DFT results

- NdOI [P4/nmm]: PBE (remark: 4f moments left out) magnetization M 0.0 μ_B/atom
- CsVF3 [P63/mmc]: r²SCAN magnetization M 0.0 μ_B/atom
- Cu2MnCl4 [I-4]: r²SCAN+U magnetization M 0.0 μ_B/atom
- NaMnS₂ [C2/m]: r²SCAN magnetization M 0.0 μ_B/atom
- Ba2NiSi2 [Cmcm]: r²SCAN magnetization M 0.0 μ_B/atom
- MoP [Pnma]: r²SCAN magnetization M 0.0 μ_B/atom
- YAlCl6 [P312]: r²SCANh magnetization M 0.0 μ_B/atom
- TlMgIBr2 [Pnma]: r²SCAN+rVV10 magnetization M 0.0 μ_B/atom
- BaLuCuS₃ [Cmcm]: PBE magnetization M 0.0 μ_B/atom
- Y₃FeC [Cmcm]: PBE magnetization M 0.0 μ_B/atom
- P₂H₃I₃ [Cm]: rev-vdW-DF2 magnetization M 0.0 μ_B/atom
- Ba2CoRuO6 [C2/m]: r²SCAN magnetization M 0.0 μ_B/atom
- LiBiS2 [R-3m]: r²SCAN+D4 magnetization M 0.0 μ_B/atom
- MnFeO₃ [R3̄]: r²SCAN magnetization M 0.2 μ_B/atom
- LaIrSiP [P4/nmm]: r²SCAN magnetization M 0.0 μ_B/atom
- CsAu3Se2 [P-3m1]: HSEsol magnetization M 0.0 μ_B/atom